crystal & space group & method & bulk modulus [GPa] \\
\hline
MnCu4Sn & F-43m & DFT-r2SCAN & 126 \\
BiGaWO6 & P-31c & DFT-r2SCAN & 151 \\
CH8CuN2O5P2 & C2/c & r2SCAN+rVV10 & 23 \\
PtCu4Au5 & P4/mmm & DFT-r2SCAN & 168 \\
ScRh2In & P4/mmm & DFT-r2SCAN & 164 \\
ZrNiZn2 & Pmmn & DFT-r2SCAN & 131 \\
PdZn5 & Cmmm & DFT-r2SCAN & 119 \\
MgRu2P & Cmcm & DFT-r2SCAN & 161 \\